## near-interfacial V_O defect with one F atom added, a-Al<sub>2</sub>O<sub>3</sub> on a-InGaZnO<sub>4</sub>, 2.5 Å into the amorphous InGaZnO4 from interface 2
HISS results
remark: one site in one model; a nearby site is lower; a lower state of another sort isn't counted; a lower structure may be missing; not checked against measurements
binding energy of F relative to a free F atom (positive if bound), Fermi level at the VBM of amorphous InGaZnO<sub>4</sub>: 2.13 eV
binding energy E<sub>b</sub> referenced to an isolated F atom, positive for a bound state, for the Fermi level at the middle of the amorphous InGaZnO<sub>4</sub> band gap: 3.91 eV